Relaxed structures from a DFT study of an adlayer of acac on Al/Cu-terminated η2-CuAl(001) (axes b < c < a)

They can include metastable forms and reference structures, such as a clean host or a free molecule. Learned potentials proposed many of the starting structures, and made any amorphous part.

A slab (Al60C20Cu55H28O8), relaxed in rev-vdW-DF2 with the first 80 atoms held:
171
Lattice="11.861 0 0 -5.7262 10.3872 0 0 0 30" pbc="T T F"
Al 3.222 1.439 6
Cu 5.719 1.651 6.026
Al -0.295 3.516 6
Cu 2.202 3.728 6.026
Al 8.048 5.594 6
Cu -1.315 5.806 6.026
Al 4.531 7.671 6
Cu 7.028 7.883 6.026
Al 1.013 9.749 6
Cu 3.511 9.961 6.026
Al 8.217 1.863 6.053
Al 4.699 3.94 6.053
Al 1.182 6.018 6.053
Al -2.335 8.095 6.053
Al 6.008 10.173 6.053
Cu 1.074 1.818 7.314
Cu 9.417 3.895 7.314
Cu 5.9 5.973 7.314
Cu 2.382 8.05 7.314
Cu -1.135 10.128 7.314
Cu 10.333 1.429 7.399
Cu 6.815 3.507 7.399
Cu 3.298 5.584 7.399
Cu -0.219 7.662 7.399
Cu -3.737 9.739 7.399
Al 5.745 1.694 8.638
Al 2.228 3.772 8.638
Al -1.29 5.849 8.638
Al 7.054 7.926 8.638
Al 3.536 10.004 8.638
Al 2.954 0.985 8.86
Al -0.563 3.063 8.86
Al 7.78 5.14 8.86
Al 4.263 7.217 8.86
Al 0.745 9.295 8.86
Al 0.163 0.276 9.083
Al 8.507 2.353 9.083
Al 4.989 4.431 9.083
Al 1.472 6.508 9.083
Al -2.046 8.586 9.083
Cu 7.436 0.541 10.321
Cu 3.919 2.618 10.321
Cu 0.401 4.696 10.321
Cu -3.116 6.773 10.321
Cu 5.227 8.851 10.321
Cu 4.834 0.152 10.406
Cu 1.317 2.229 10.406
Cu -2.201 4.307 10.406
Cu 6.143 6.384 10.406
Cu 2.625 8.462 10.406
Al 9.552 0.107 11.668
Cu 0.189 0.319 11.694
Al 2.686 0.531 11.72
Al 6.035 2.185 11.668
Cu 8.532 2.397 11.694
Al -0.832 2.608 11.72
Al 2.517 4.262 11.668
Cu 5.015 4.474 11.694
Al 7.512 4.686 11.72
Al -1 6.34 11.668
Cu 1.497 6.551 11.694
Al 3.995 6.763 11.72
Al -4.518 8.417 11.668
Cu -2.02 8.629 11.694
Al 0.477 8.841 11.72
Cu 7.404 0.486 12.982
Cu 3.886 2.564 12.982
Cu 0.369 4.641 12.982
Cu -3.148 6.718 12.982
Cu 5.195 8.796 12.982
Cu 4.802 0.097 13.067
Cu 1.284 2.175 13.067
Cu -2.233 4.252 13.067
Cu 6.111 6.33 13.067
Cu 2.593 8.407 13.067
Al 0.214 0.362 14.305
Al 8.557 2.44 14.305
Al 5.04 4.517 14.305
Al 1.523 6.595 14.305
Al -1.995 8.672 14.305
Al 2.269 3.844 14.514
Al 5.769 1.712 14.587
Al -1.276 5.901 14.572
Al 7.084 7.965 14.582
Al 3.557 10.057 14.565
Al 2.95 1.017 14.704
Al -0.536 3.077 14.688
Al 7.781 5.151 14.657
Al 4.269 7.237 14.677
Al 0.756 9.318 14.7
Cu 10.253 1.289 16.059
Cu 4.206 3.016 16.112
Cu 6.755 3.35 16.051
Cu 3.233 5.429 16.056
Cu -0.345 7.557 16.056
Cu 5.477 9.273 16.117
Cu -3.794 9.596 16.081
Cu 7.679 0.967 16.167
Cu 0.651 5.147 16.151
Cu -2.876 7.23 16.166
Al 1.909 7.301 17.037
Cu -0.463 3.199 17.137
Cu 7.884 5.291 17.079
Cu 4.362 7.377 17.123
Cu 3.122 1.096 17.166
Al 1.988 3.298 17.208
Cu 0.763 9.49 17.17
Al 5.41 5.102 17.289
Al 0.54 0.871 17.359
Al 8.886 3.003 17.381
Al -1.51 5.483 17.434
Al 6.848 7.595 17.549
Al 3.342 9.705 17.521
Al -1.716 9.154 17.556
Al 5.586 1.426 17.66
O 5.231 4.325 18.914
O 0.377 0.096 18.981
O 8.777 2.354 19.049
O -1.271 6.184 19.078
O 6.967 7.742 19.341
O 3.494 10.027 19.271
O -2.012 8.907 19.354
O 5.846 1.656 19.479
H 2.927 5.597 19.67
H 0.812 4.82 19.86
C 4.598 4.328 20.032
C -0.616 6.38 20.168
H 4.37 6.447 20.186
C 0.421 0.165 20.262
C 8.879 2.374 20.328
H -0.18 2.208 20.427
C 3.78 5.535 20.369
H 9.179 4.494 20.46
C -1.589 8.65 20.54
C 3.403 10.287 20.527
H 1.556 1.923 20.631
C 5.483 2.081 20.641
C 6.808 8.082 20.576
C 0.222 5.249 20.687
C 0.554 1.523 20.878
C 4.738 3.247 20.908
C -0.772 7.559 20.901
C 8.656 3.695 21.008
H 7.582 3.944 20.954
H -0.433 4.44 21.048
C 6.575 9.382 21.04
C 9.086 1.198 21.06
H 2.296 8.587 21.161
H 3.536 0.2 21.253
H 6.449 6.073 21.26
H 4.057 8.381 21.259
H 3.408 5.52 21.402
C 3.24 9.097 21.429
H 6.212 0.261 21.544
H 0.883 5.561 21.506
H 8.076 6.683 21.573
C 7.009 6.967 21.569
C -2.067 9.563 21.631
C 5.951 1.286 21.833
H 4.353 3.365 21.922
H -0.341 7.578 21.904
H 0.43 1.506 21.969
H -3.059 9.224 21.962
H 9.1 1.282 22.148
H 8.965 3.689 22.063
H 6.514 9.511 22.122
H 6.852 1.76 22.248
H 3.211 9.376 22.491
H -1.397 9.544 22.499
H 5.192 1.283 22.626
H 6.714 7.254 22.587

A slab (Al60C20Cu55H28O8), relaxed in rev-vdW-DF2 with the first 80 atoms held:
171
Lattice="11.861 0 0 -5.7262 10.3872 0 0 0 30" pbc="T T F"
Al 3.222 1.439 6
Cu 5.719 1.651 6.026
Al -0.295 3.516 6
Cu 2.202 3.728 6.026
Al 8.048 5.594 6
Cu -1.315 5.806 6.026
Al 4.531 7.671 6
Cu 7.028 7.883 6.026
Al 1.013 9.749 6
Cu 3.511 9.961 6.026
Al 8.217 1.863 6.053
Al 4.699 3.94 6.053
Al 1.182 6.018 6.053
Al -2.335 8.095 6.053
Al 6.008 10.173 6.053
Cu 1.074 1.818 7.314
Cu 9.417 3.895 7.314
Cu 5.9 5.973 7.314
Cu 2.382 8.05 7.314
Cu -1.135 10.128 7.314
Cu 10.333 1.429 7.399
Cu 6.815 3.507 7.399
Cu 3.298 5.584 7.399
Cu -0.219 7.662 7.399
Cu -3.737 9.739 7.399
Al 5.745 1.694 8.638
Al 2.228 3.772 8.638
Al -1.29 5.849 8.638
Al 7.054 7.926 8.638
Al 3.536 10.004 8.638
Al 2.954 0.985 8.86
Al -0.563 3.063 8.86
Al 7.78 5.14 8.86
Al 4.263 7.217 8.86
Al 0.745 9.295 8.86
Al 0.163 0.276 9.083
Al 8.507 2.353 9.083
Al 4.989 4.431 9.083
Al 1.472 6.508 9.083
Al -2.046 8.586 9.083
Cu 7.436 0.541 10.321
Cu 3.919 2.618 10.321
Cu 0.401 4.696 10.321
Cu -3.116 6.773 10.321
Cu 5.227 8.851 10.321
Cu 4.834 0.152 10.406
Cu 1.317 2.229 10.406
Cu -2.201 4.307 10.406
Cu 6.143 6.384 10.406
Cu 2.625 8.462 10.406
Al 9.552 0.107 11.668
Cu 0.189 0.319 11.694
Al 2.686 0.531 11.72
Al 6.035 2.185 11.668
Cu 8.532 2.397 11.694
Al -0.832 2.608 11.72
Al 2.517 4.262 11.668
Cu 5.015 4.474 11.694
Al 7.512 4.686 11.72
Al -1 6.34 11.668
Cu 1.497 6.551 11.694
Al 3.995 6.763 11.72
Al -4.518 8.417 11.668
Cu -2.02 8.629 11.694
Al 0.477 8.841 11.72
Cu 7.404 0.486 12.982
Cu 3.886 2.564 12.982
Cu 0.369 4.641 12.982
Cu -3.148 6.718 12.982
Cu 5.195 8.796 12.982
Cu 4.802 0.097 13.067
Cu 1.284 2.175 13.067
Cu -2.233 4.252 13.067
Cu 6.111 6.33 13.067
Cu 2.593 8.407 13.067
Al 0.214 0.362 14.305
Al 8.557 2.44 14.305
Al 5.04 4.517 14.305
Al 1.523 6.595 14.305
Al -1.995 8.672 14.305
Al 5.765 1.75 14.558
Al 2.257 3.834 14.586
Al -1.253 5.891 14.578
Al 7.078 7.963 14.565
Al 3.541 10.024 14.575
Al 2.957 1.007 14.684
Al -0.545 3.093 14.677
Al 7.796 5.16 14.688
Al 4.266 7.221 14.685
Al 0.74 9.302 14.667
Cu 10.268 1.289 15.988
Cu 6.681 3.411 16.048
Cu -3.811 9.581 16.048
Cu 7.675 0.99 16.119
Cu 3.229 5.446 16.12
Cu -2.834 7.187 16.129
Cu -0.261 7.498 16.085
Cu 5.465 9.25 16.104
Cu 4.153 3.049 16.155
Cu 0.654 5.132 16.187
Al 8.94 3.128 17.017
Cu 3.001 1.11 17.142
Cu -0.468 3.193 17.135
Cu 7.866 5.313 17.149
Cu 4.345 7.371 17.143
Cu 0.896 9.42 17.102
Al 0.511 0.879 17.306
Al -1.635 9.218 17.344
Al 5.494 1.27 17.397
Al 2.017 3.387 17.483
Al 6.898 7.577 17.473
Al 3.345 9.722 17.471
Al 5.378 5.048 17.555
Al -1.468 5.566 17.609
Al 1.847 7.114 17.553
O 5.685 1.984 19.042
O -1.759 8.462 18.991
O 9.402 0.285 19.051
O 2.193 4.186 19.088
O 7.057 8.24 19.198
O 1.612 6.913 19.347
O 5.419 4.735 19.384
O -1.315 5.706 19.421
C 10.533 0.739 19.53
C 5.966 8.929 19.491
C 5.99 10.36 19.477
H 9.775 2.739 19.739
H 0.789 0.451 19.796
H 4.752 7.167 19.837
H 2.944 0.132 19.997
H 3.889 8.716 20.082
H 7.617 0.356 20.214
C 6.271 1.987 20.183
C 10.484 2.053 20.228
C 4.849 8.204 20.185
C -2.164 8.484 20.204
H -0.387 2.53 20.268
H 3.617 2.461 20.424
C 2.415 4.217 20.351
C 6.092 4.468 20.455
C -1.645 6.069 20.616
C 1.794 6.63 20.589
H 0.217 10.299 20.563
C 6.708 0.678 20.753
H 6.928 6.413 20.775
C -2.627 9.784 20.799
C 6.499 3.188 20.863
H 1.965 2.242 21.029
C 2.823 2.938 21.018
C -2.091 7.336 21.006
C 2.229 5.392 21.09
H 10.136 1.896 21.268
H 5.093 8.178 21.268
H 2.117 8.619 21.32
C 6.434 5.619 21.357
H -3.556 9.644 21.37
H -2.329 4.246 21.505
H 0.448 8.043 21.453
H -1.867 10.181 21.494
H -0.572 4.496 21.596
C 1.501 7.741 21.561
C -1.545 5.002 21.673
H 6.929 0.739 21.827
H 7.006 3.122 21.826
H 5.509 6.044 21.777
H 3.166 3.092 22.049
H -2.383 7.45 22.05
H 2.387 5.329 22.167
H 7.085 5.305 22.182
H 1.684 7.442 22.601
H -1.663 5.415 22.683

A slab (Al60C20Cu55H28O8), relaxed in rev-vdW-DF2 with the first 80 atoms held:
171
Lattice="11.861 0 0 -5.7262 10.3872 0 0 0 30" pbc="T T F"
Al 3.222 1.439 6
Cu 5.719 1.651 6.026
Al -0.295 3.516 6
Cu 2.202 3.728 6.026
Al 8.048 5.594 6
Cu -1.315 5.806 6.026
Al 4.531 7.671 6
Cu 7.028 7.883 6.026
Al 1.013 9.749 6
Cu 3.511 9.961 6.026
Al 8.217 1.863 6.053
Al 4.699 3.94 6.053
Al 1.182 6.018 6.053
Al -2.335 8.095 6.053
Al 6.008 10.173 6.053
Cu 1.074 1.818 7.314
Cu 9.417 3.895 7.314
Cu 5.9 5.973 7.314
Cu 2.382 8.05 7.314
Cu -1.135 10.128 7.314
Cu 10.333 1.429 7.399
Cu 6.815 3.507 7.399
Cu 3.298 5.584 7.399
Cu -0.219 7.662 7.399
Cu -3.737 9.739 7.399
Al 5.745 1.694 8.638
Al 2.228 3.772 8.638
Al -1.29 5.849 8.638
Al 7.054 7.926 8.638
Al 3.536 10.004 8.638
Al 2.954 0.985 8.86
Al -0.563 3.063 8.86
Al 7.78 5.14 8.86
Al 4.263 7.217 8.86
Al 0.745 9.295 8.86
Al 0.163 0.276 9.083
Al 8.507 2.353 9.083
Al 4.989 4.431 9.083
Al 1.472 6.508 9.083
Al -2.046 8.586 9.083
Cu 7.436 0.541 10.321
Cu 3.919 2.618 10.321
Cu 0.401 4.696 10.321
Cu -3.116 6.773 10.321
Cu 5.227 8.851 10.321
Cu 4.834 0.152 10.406
Cu 1.317 2.229 10.406
Cu -2.201 4.307 10.406
Cu 6.143 6.384 10.406
Cu 2.625 8.462 10.406
Al 9.552 0.107 11.668
Cu 0.189 0.319 11.694
Al 2.686 0.531 11.72
Al 6.035 2.185 11.668
Cu 8.532 2.397 11.694
Al -0.832 2.608 11.72
Al 2.517 4.262 11.668
Cu 5.015 4.474 11.694
Al 7.512 4.686 11.72
Al -1 6.34 11.668
Cu 1.497 6.551 11.694
Al 3.995 6.763 11.72
Al -4.518 8.417 11.668
Cu -2.02 8.629 11.694
Al 0.477 8.841 11.72
Cu 7.404 0.486 12.982
Cu 3.886 2.564 12.982
Cu 0.369 4.641 12.982
Cu -3.148 6.718 12.982
Cu 5.195 8.796 12.982
Cu 4.802 0.097 13.067
Cu 1.284 2.175 13.067
Cu -2.233 4.252 13.067
Cu 6.111 6.33 13.067
Cu 2.593 8.407 13.067
Al 0.214 0.362 14.305
Al 8.557 2.44 14.305
Al 5.04 4.517 14.305
Al 1.523 6.595 14.305
Al -1.995 8.672 14.305
Al 2.269 3.844 14.514
Al 5.769 1.713 14.587
Al -1.276 5.901 14.571
Al 7.083 7.964 14.582
Al 3.557 10.059 14.563
Al 2.95 1.017 14.704
Al -0.536 3.077 14.688
Al 7.781 5.15 14.656
Al 4.269 7.237 14.677
Al 0.756 9.318 14.7
Cu 10.251 1.29 16.06
Cu 4.205 3.016 16.113
Cu 6.755 3.35 16.053
Cu 3.233 5.429 16.056
Cu -0.347 7.557 16.056
Cu 5.476 9.272 16.115
Cu -3.795 9.596 16.081
Cu 7.678 0.969 16.169
Cu 0.65 5.146 16.151
Cu -2.877 7.23 16.165
Al 1.906 7.298 17.039
Cu -0.466 3.198 17.139
Cu 7.882 5.292 17.077
Cu 4.36 7.376 17.124
Cu 3.12 1.096 17.165
Al 1.985 3.297 17.208
Cu 0.76 9.489 17.169
Al 5.408 5.1 17.294
Al 0.539 0.871 17.359
Al 8.883 3 17.391
Al -1.512 5.481 17.431
Al 6.845 7.593 17.549
Al 3.339 9.699 17.51
Al -1.718 9.153 17.558
Al 5.584 1.424 17.658
O 5.23 4.328 18.922
O 0.382 0.094 18.979
O 8.768 2.418 19.079
O -1.277 6.185 19.073
O 3.498 10.098 19.242
O 6.964 7.742 19.341
O -2.018 8.907 19.355
O 5.84 1.653 19.477
H 2.883 5.557 19.636
H 0.77 4.795 19.892
C 4.566 4.313 20.023
C -0.648 6.368 20.18
H 4.305 6.428 20.177
C 0.394 0.161 20.261
C 3.726 5.507 20.349
H -0.222 2.199 20.418
C 8.845 2.401 20.359
H 9.111 4.522 20.54
C -1.619 8.639 20.547
C 3.375 10.312 20.503
C 5.452 2.067 20.636
C 6.774 8.078 20.573
H 1.512 1.925 20.654
C 0.172 5.229 20.71
C 0.508 1.518 20.881
C 4.693 3.226 20.893
C -0.815 7.542 20.918
H 7.52 3.936 21.015
C 6.531 9.376 21.037
C 9.044 1.21 21.068
C 8.598 3.703 21.068
H -0.497 4.426 21.061
H 2.248 8.601 21.067
H 6.397 6.067 21.24
H 4.007 8.381 21.185
H 3.486 0.185 21.259
H 3.337 5.483 21.375
C 3.191 9.096 21.365
H 6.16 0.241 21.544
H 0.822 5.534 21.54
H 8.018 6.672 21.593
C 6.952 6.959 21.566
C -2.114 9.548 21.636
C 5.904 1.268 21.83
H 4.282 3.333 21.898
H -0.406 7.553 21.93
H 0.362 1.499 21.97
H -3.106 9.202 21.959
H 8.903 3.678 22.124
H 6.446 9.502 22.117
H 9.037 1.268 22.157
H 6.805 1.736 22.252
H 3.147 9.342 22.434
H -1.452 9.531 22.509
H 5.139 1.271 22.618
H 6.635 7.242 22.579

A slab (Al60C25Cu55H35O10), relaxed in rev-vdW-DF2 with the first 80 atoms held:
185
Lattice="11.861 0 0 -5.7262 10.3872 0 0 0 30" pbc="T T F"
Al 3.222 1.439 6
Cu 5.719 1.651 6.026
Al -0.295 3.516 6
Cu 2.202 3.728 6.026
Al 8.048 5.594 6
Cu -1.315 5.806 6.026
Al 4.531 7.671 6
Cu 7.028 7.883 6.026
Al 1.013 9.749 6
Cu 3.511 9.961 6.026
Al 8.217 1.863 6.053
Al 4.699 3.94 6.053
Al 1.182 6.018 6.053
Al -2.335 8.095 6.053
Al 6.008 10.173 6.053
Cu 1.074 1.818 7.314
Cu 9.417 3.895 7.314
Cu 5.9 5.973 7.314
Cu 2.382 8.05 7.314
Cu -1.135 10.128 7.314
Cu 10.333 1.429 7.399
Cu 6.815 3.507 7.399
Cu 3.298 5.584 7.399
Cu -0.219 7.662 7.399
Cu -3.737 9.739 7.399
Al 5.745 1.694 8.638
Al 2.228 3.772 8.638
Al -1.29 5.849 8.638
Al 7.054 7.926 8.638
Al 3.536 10.004 8.638
Al 2.954 0.985 8.86
Al -0.563 3.063 8.86
Al 7.78 5.14 8.86
Al 4.263 7.217 8.86
Al 0.745 9.295 8.86
Al 0.163 0.276 9.083
Al 8.507 2.353 9.083
Al 4.989 4.431 9.083
Al 1.472 6.508 9.083
Al -2.046 8.586 9.083
Cu 7.436 0.541 10.321
Cu 3.919 2.618 10.321
Cu 0.401 4.696 10.321
Cu -3.116 6.773 10.321
Cu 5.227 8.851 10.321
Cu 4.834 0.152 10.406
Cu 1.317 2.229 10.406
Cu -2.201 4.307 10.406
Cu 6.143 6.384 10.406
Cu 2.625 8.462 10.406
Al 9.552 0.107 11.668
Cu 0.189 0.319 11.694
Al 2.686 0.531 11.72
Al 6.035 2.185 11.668
Cu 8.532 2.397 11.694
Al -0.832 2.608 11.72
Al 2.517 4.262 11.668
Cu 5.015 4.474 11.694
Al 7.512 4.686 11.72
Al -1 6.34 11.668
Cu 1.497 6.551 11.694
Al 3.995 6.763 11.72
Al -4.518 8.417 11.668
Cu -2.02 8.629 11.694
Al 0.477 8.841 11.72
Cu 7.404 0.486 12.982
Cu 3.886 2.564 12.982
Cu 0.369 4.641 12.982
Cu -3.148 6.718 12.982
Cu 5.195 8.796 12.982
Cu 4.802 0.097 13.067
Cu 1.284 2.175 13.067
Cu -2.233 4.252 13.067
Cu 6.111 6.33 13.067
Cu 2.593 8.407 13.067
Al 0.214 0.362 14.305
Al 8.557 2.44 14.305
Al 5.04 4.517 14.305
Al 1.523 6.595 14.305
Al -1.995 8.672 14.305
Al 5.779 1.759 14.529
Al 2.254 3.831 14.532
Al -1.267 5.906 14.536
Al 7.082 7.985 14.536
Al 3.571 10.068 14.531
Al 2.955 0.984 14.668
Al -0.565 3.062 14.677
Al 7.777 5.141 14.68
Al 4.261 7.22 14.673
Al 0.745 9.295 14.665
Cu 7.66 0.931 16.082
Cu 10.252 1.264 16.07
Cu 4.131 3.012 16.072
Cu 6.732 3.34 16.069
Cu 0.606 5.084 16.067
Cu 3.21 5.421 16.056
Cu -2.902 7.153 16.075
Cu -0.31 7.501 16.052
Cu 5.452 9.232 16.083
Cu -3.823 9.577 16.059
Cu 2.963 1.087 17.117
Cu -0.543 3.152 17.137
Cu 7.821 5.207 17.144
Cu 4.304 7.284 17.128
Cu 0.769 9.382 17.112
Al 5.458 1.237 17.294
Al 1.948 3.342 17.325
Al 6.791 7.467 17.333
Al 3.26 9.529 17.299
Al -1.553 5.418 17.351
Al 0.49 0.797 17.624
Al 8.838 2.857 17.64
Al 5.311 4.937 17.619
Al 1.785 7.031 17.59
Al -1.728 9.118 17.591
O 9.247 0.11 18.811
O 5.648 2.246 18.794
O 2.117 4.398 18.799
O -1.331 6.452 18.829
O 7.073 8.451 18.83
O 1.534 7.033 19.422
O -1.93 9.111 19.422
O 0.312 0.702 19.463
O 8.633 2.72 19.488
O 5.056 4.852 19.462
H 7.038 0.305 19.829
H 3.38 2.422 19.92
H 4.815 8.486 19.859
H -0.241 4.399 20.025
H 8.187 6.377 19.964
C 5.825 2.025 20.054
C 2.23 4.2 20.073
C -1.268 6.268 20.11
C 7.168 8.244 20.104
C 3.682 10.267 20.072
H 1.673 2.192 20.215
H 3.117 8.256 20.186
H -0.371 10.374 20.153
H -1.969 4.312 20.294
H 6.467 6.287 20.271
C 6.188 0.638 20.439
C 2.532 2.811 20.5
C 7.374 6.839 20.542
C 3.982 8.867 20.465
C -1.068 4.872 20.574
C 1.635 6.552 20.628
C -1.834 8.64 20.634
C 0.45 0.214 20.665
C 8.8 2.216 20.677
C 5.205 4.356 20.655
C 9.201 0.913 20.983
C 5.605 3.053 20.968
C 1.991 5.243 20.965
C -1.5 7.33 20.983
C -4.911 9.294 20.993
H 3.3 0.18 21.416
H 1.034 8.469 21.426
H 6.42 0.531 21.505
H -0.2 2.103 21.51
H 4.542 6.233 21.51
H 4.211 8.758 21.533
H 2.735 2.723 21.574
H 8.098 4.069 21.566
H 7.575 6.749 21.617
H -0.891 4.801 21.655
C 0.237 1.153 21.837
C 4.951 5.271 21.837
C 1.433 7.513 21.782
C -2.016 9.617 21.777
C 8.543 3.116 21.871
H 9.283 0.669 22.043
H 5.692 2.812 22.027
H 2.044 5.013 22.029
H -1.469 7.108 22.05
H -4.86 9.061 22.057
H 1.194 1.356 22.344
H 2.388 7.697 22.299
H -1.051 9.813 22.272
H 9.483 3.312 22.411
H 5.887 5.447 22.392
H 4.248 4.801 22.539
H 0.745 7.087 22.525
H -2.686 9.2 22.541
H 11.437 0.69 22.583
H 7.868 2.616 22.582

A slab (Al60C30Cu55H42O12), relaxed in rev-vdW-DF2 with the first 80 atoms held:
199
Lattice="11.861 0 0 -5.7262 10.3872 0 0 0 30" pbc="T T F"
Al 3.222 1.439 6
Cu 5.719 1.651 6.026
Al -0.295 3.516 6
Cu 2.202 3.728 6.026
Al 8.048 5.594 6
Cu -1.315 5.806 6.026
Al 4.531 7.671 6
Cu 7.028 7.883 6.026
Al 1.013 9.749 6
Cu 3.511 9.961 6.026
Al 8.217 1.863 6.053
Al 4.699 3.94 6.053
Al 1.182 6.018 6.053
Al -2.335 8.095 6.053
Al 6.008 10.173 6.053
Cu 1.074 1.818 7.314
Cu 9.417 3.895 7.314
Cu 5.9 5.973 7.314
Cu 2.382 8.05 7.314
Cu -1.135 10.128 7.314
Cu 10.333 1.429 7.399
Cu 6.815 3.507 7.399
Cu 3.298 5.584 7.399
Cu -0.219 7.662 7.399
Cu -3.737 9.739 7.399
Al 5.745 1.694 8.638
Al 2.228 3.772 8.638
Al -1.29 5.849 8.638
Al 7.054 7.926 8.638
Al 3.536 10.004 8.638
Al 2.954 0.985 8.86
Al -0.563 3.063 8.86
Al 7.78 5.14 8.86
Al 4.263 7.217 8.86
Al 0.745 9.295 8.86
Al 0.163 0.276 9.083
Al 8.507 2.353 9.083
Al 4.989 4.431 9.083
Al 1.472 6.508 9.083
Al -2.046 8.586 9.083
Cu 7.436 0.541 10.321
Cu 3.919 2.618 10.321
Cu 0.401 4.696 10.321
Cu -3.116 6.773 10.321
Cu 5.227 8.851 10.321
Cu 4.834 0.152 10.406
Cu 1.317 2.229 10.406
Cu -2.201 4.307 10.406
Cu 6.143 6.384 10.406
Cu 2.625 8.462 10.406
Al 9.552 0.107 11.668
Cu 0.189 0.319 11.694
Al 2.686 0.531 11.72
Al 6.035 2.185 11.668
Cu 8.532 2.397 11.694
Al -0.832 2.608 11.72
Al 2.517 4.262 11.668
Cu 5.015 4.474 11.694
Al 7.512 4.686 11.72
Al -1 6.34 11.668
Cu 1.497 6.551 11.694
Al 3.995 6.763 11.72
Al -4.518 8.417 11.668
Cu -2.02 8.629 11.694
Al 0.477 8.841 11.72
Cu 7.404 0.486 12.982
Cu 3.886 2.564 12.982
Cu 0.369 4.641 12.982
Cu -3.148 6.718 12.982
Cu 5.195 8.796 12.982
Cu 4.802 0.097 13.067
Cu 1.284 2.175 13.067
Cu -2.233 4.252 13.067
Cu 6.111 6.33 13.067
Cu 2.593 8.407 13.067
Al 0.214 0.362 14.305
Al 8.557 2.44 14.305
Al 5.04 4.517 14.305
Al 1.523 6.595 14.305
Al -1.995 8.672 14.305
Al 2.256 3.835 14.496
Al -1.223 5.905 14.523
Al 5.708 1.705 14.556
Al -0.522 3.07 14.636
Al 3.569 10.007 14.63
Al 7.801 5.125 14.653
Al 0.751 9.288 14.7
Al 4.241 7.3 14.755
Al 2.909 1.071 14.855
Cu -3.913 9.432 15.667
Cu 3.205 5.464 15.928
Al 6.678 7.342 15.865
Cu 7.613 0.946 15.975
Cu 10.289 1.324 16.027
Cu 6.707 3.316 16.015
Cu 0.618 5.101 16.042
Cu -2.776 7.108 16.015
Cu 4.114 2.942 16.068
Cu -0.172 7.429 16.206
Cu 5.441 9.474 16.454
Cu 1.724 2.733 16.663
Al -1.562 9.317 16.775
Cu -0.623 3.364 17.042
Cu 7.726 5.317 17.149
Al 5.262 4.829 17.229
Cu 0.932 9.524 17.181
Al 8.8 2.941 17.252
Cu 4.692 7.368 17.354
Al -1.61 5.5 17.531
Al 5.22 1.303 17.656
Al 3.259 10.154 17.852
Al 0.127 1.31 18.021
O 3.65 0.093 18.074
Al 1.32 7.463 18.238
Al 1.492 4.479 18.337
O 2.539 6.023 18.284
H -3.314 8.211 18.332
O 8.727 1.6 18.648
C 3.905 6.331 18.885
H -1.675 7.887 18.997
Al 5.782 8.936 19.008
O -4.837 10.344 19.018
H 2.716 2.05 19.143
C 4.694 5.028 19.143
C -2.627 8.406 19.173
O -1.399 5.454 19.323
O 6.959 5.792 19.337
O 5.364 1.756 19.394
O -0.581 2.399 19.387
C -2.399 9.883 19.361
O 4.137 9.738 19.592
H 8.386 3.959 19.667
H 4.082 4.301 19.708
H 6.812 3.16 19.829
C 2.032 0.167 19.948
C 8.445 1.851 19.935
C 5.933 5.342 19.89
O 0.659 7.365 19.944
C 2.291 1.648 20.074
O 1.499 4.422 20.134
H 2.948 7.846 20.087
H -3.08 7.968 20.059
C 7.849 3.159 20.2
C 3.626 6.995 20.193
H 1.382 2.19 20.297
C 5.121 0.935 20.433
C -1.346 10.195 20.375
C -0.898 2.642 20.64
C -1.64 5.107 20.561
H 4.557 7.367 20.623
O 6.396 8.226 20.55
C 3.545 10.069 20.803
C 8.581 0.86 20.904
H 3 1.83 20.881
H 3.199 6.289 20.917
H -3.323 6.301 21.047
C -1.344 3.878 21.136
C 0.742 7.191 21.225
H 11.322 0.613 21.279
H 7.871 3.399 21.268
H -1.482 9.653 21.305
C -3.983 9.934 21.287
C 1.538 4.786 21.379
C 5.918 5.131 21.391
C -2.308 6.127 21.437
H -1.785 7.09 21.414
C -4.744 8.844 21.507
H 5.519 4.135 21.624
H 0.835 9.297 21.578
C -0.568 1.621 21.688
C 5.518 1.45 21.795
H 6.434 2.04 21.799
H 6.913 5.246 21.832
H 5.239 5.864 21.849
H 8.227 1.117 21.901
C 1.07 6 21.881
H 3.316 3.797 22.007
C 3.79 9.272 22.045
H 0.428 1.805 22.115
H 3.207 8.342 22.118
C 0.55 8.387 22.116
H 4.841 8.992 22.128
H -3.471 10.381 22.14
H 4.709 2.107 22.166
H -1.559 3.842 22.206
H 1.858 2.895 22.419
C 2.276 3.907 22.352
H -0.504 8.483 22.423
H 5.61 0.63 22.52
H 10.575 1.661 22.518
H -2.369 5.78 22.478
H 7.593 7.235 22.85
C 7.069 8.202 22.871
H 3.531 9.893 22.914
H 1.126 6.091 22.966
H 1.141 8.283 23.037
H 6.042 7.992 23.207
H 2.288 4.353 23.354
H -4.302 8.842 23.617
